Computed values

1. Fe (Fm$\bar{3}$m), (111) facet, 11.8 Å thin film: r2SCAN average DOS within approximately ±0.2 eV of the Fermi level 0.910 states/eV per atom, spin polarization P close to the Fermi level -69.46 %, largest on-site spin moment 3.057 μ_B
2. Mn2Fe4Co (R3m), (11-20) surface, 6.1 Å film: PBEsol (remark: doubtful) average DOS within approximately ±0.2 eV of the Fermi level 1.253 states/eV per atom, spin polarization P close to the Fermi level -19.48 %, largest on-site spin moment 3.019 μ_B
3. Ni$_{2}$Pd$_{4}$Ge$_{2}$Si (Amm2), (010) facet, 21.7 Å thin film: HSE06 average DOS within approximately ±0.2 eV of the Fermi level 0.195 states/eV per atom
4. Ba3MnSb2O6 (P-3m1), (10-10) surface, 15.0 Å film: r2SCAN average DOS within approximately ±0.2 eV of the Fermi level 0.169 states/eV per atom, spin polarization P close to the Fermi level 23.94 %
5. Ni$_{5}$Pd (P$\bar{6}$m2), (11$\bar{2}$0) facet, 6.3 Å thin film: N12 average DOS within approximately ±0.2 eV of the Fermi level 1.638 states/eV per atom, spin polarization P close to the Fermi level -75.10 %, largest on-site spin moment 0.703 μ_B
6. PtMgLiSb (F$\bar{4}$3m), (110) facet, 6.9 Å thin film: PBEsol average DOS within approximately ±0.2 eV of the Fermi level 0.253 states/eV per atom
7. In$_{3}$Au$_{4}$Pd$_{2}$ (C2/c), (001) facet, 10.2 Å thin film: MS-B86bl average DOS within approximately ±0.2 eV of the Fermi level 0.288 states/eV per atom
8. GaAg$_{2}$Ca (Pnma), (100) facet, 3.9 Å thin film: r2SCAN (remark: doubtful) average DOS within approximately ±0.2 eV of the Fermi level 0.481 states/eV per atom
9. Pt$_{2}$GeBi (Pbcm), (100) facet, 7.8 Å thin film: HSE06 average DOS within approximately ±0.2 eV of the Fermi level 0.467 states/eV per atom
10. Cr$_{2}$Ti$_{2}$C$_{3}$N (R$\bar{3}$m): HISS average DOS within approximately ±0.2 eV of the Fermi level 0.298 states/eV per atom
11. Rh$_{3}$Pu (Pm$\bar{3}$m), (111) facet, 6.8 Å thin film: LDA (VWN) average DOS within approximately ±0.2 eV of the Fermi level 4.436 states/eV per atom
12. PdYAs$_{2}$ (P4/nmm), (101) facet, 11.1 Å thin film: HSE06 average DOS within approximately ±0.2 eV of the Fermi level 0.400 states/eV per atom
13. Cu$_{2}$RhSc$_{3}$ (P$\bar{3}$m1), (10$\bar{1}$0) facet, 11.8 Å thin film: vdW-DF3-opt2 average DOS within approximately ±0.2 eV of the Fermi level 0.774 states/eV per atom
14. ScPd (Cmcm), (110) surface, 9.4 Å film: MS-PBEl average DOS within approximately ±0.2 eV of the Fermi level 0.804 states/eV per atom
15. Al$_{2}$La$_{8}$Ge (C2/m), (001) facet, 13.4 Å thin film: PBEsol average DOS within approximately ±0.2 eV of the Fermi level 1.094 states/eV per atom
16. Mg4IrPtAl2 (P-6m2): rev-vdW-DF2 average DOS within approximately ±0.2 eV of the Fermi level 0.414 states/eV per atom
17. Ni$_{2}$PtTi$_{2}$ (P4/mbm), (100) facet, 13.4 Å thin film: PBEsol average DOS within approximately ±0.2 eV of the Fermi level 0.721 states/eV per atom
18. BaPdInSn2, (100) film, about 10 Å thick (on the ordered crystal's own axes), with Al for the outermost In: HSE12s+SOC average DOS within approximately ±0.2 eV of the Fermi level 0.465 states/eV per atom
19. Rh5Zn4Si (P4/mmm): PBEsol average DOS within approximately ±0.2 eV of the Fermi level 0.424 states/eV per atom
20. HfTiCu, (110) film, about 11 Å thick: vdW-DF-cx average DOS within approximately ±0.2 eV of the Fermi level 1.083 states/eV per atom
21. WNbTa$_{2}$C$_{4}$ (R3m): PBEsol average DOS within approximately ±0.2 eV of the Fermi level 0.342 states/eV per atom, G$_{Hill}$ 219.5 GPa, aggregate Young's modulus Y (VRH) 544.4 GPa, elastic stiffness constant C$_{11}$ 624.9 GPa, elastic stiffness constant C$_{12}$ 187.4 GPa, elastic stiffness constant C$_{13}$ 234.6 GPa
22. Pd2Au2Al (I4/mmm), (001) surface, 9.0 Å film: PBEsol average DOS within approximately ±0.2 eV of the Fermi level 0.292 states/eV per atom
23. AuIr$_{2}$Y$_{3}$Mg$_{3}$, (10$\bar{1}$0) thin film, thickness: approx. 13 Å, indexing: ordered cell: TASK average DOS within approximately ±0.2 eV of the Fermi level 0.546 states/eV per atom
24. CuYP (P$\bar{6}$m2), (11$\bar{2}$0) facet, 5.8 Å thin film: HSE06 average DOS within approximately ±0.2 eV of the Fermi level 0.366 states/eV per atom
25. CoNb$_{2}$Si$_{2}$ (C2/m), (001) facet, 15.9 Å thin film: PBEsol average DOS within approximately ±0.2 eV of the Fermi level 0.594 states/eV per atom
26. Zn$_{3}$Rh$_{4}$Sb (I4/mmm), (100) facet, 4.3 Å thin film: r2SCAN average DOS within approximately ±0.2 eV of the Fermi level 0.731 states/eV per atom
27. InPt$_{2}$SrSb (P2$_{1}$/m): r2SCAN average DOS within approximately ±0.2 eV of the Fermi level 0.502 states/eV per atom
28. ZnSc$_{3}$N (Cmcm), (110) facet, 6.3 Å thin film: HSE06 average DOS within approximately ±0.2 eV of the Fermi level 0.640 states/eV per atom
29. NiMg (P6$_{3}$/mmc), (10$\bar{1}$0) facet, 8.6 Å thin film: HSE06 average DOS within approximately ±0.2 eV of the Fermi level 0.424 states/eV per atom
30. Pd$_{4}$HfSc$_{3}$ (R$\bar{3}$m), (11$\bar{2}$0) facet, 11.6 Å thin film: HISS average DOS within approximately ±0.2 eV of the Fermi level 0.477 states/eV per atom
31. CoRh$_{2}$ (P$\bar{3}$m1), (10$\bar{1}$0) facet, 4.6 Å thin film: PBEsol average DOS within approximately ±0.2 eV of the Fermi level 1.774 states/eV per atom, spin polarization P close to the Fermi level -18.85 %, largest on-site spin moment 1.932 μ_B
32. ScHf5C6, (010) film, about 10 Å thick ({110} on the underlying cubic axes): PBEsol average DOS within approximately ±0.2 eV of the Fermi level 0.378 states/eV per atom